Calculations on NiAlW2O8 (P1) with r2SCAN+U yield an atomic volume of 10.3 Å3/atom.
Calculations on ordered Cd0.75Zn0.25S (Pmn21) with r2SCAN+rVV10 yield an atomic volume of 23.5 Å3/atom.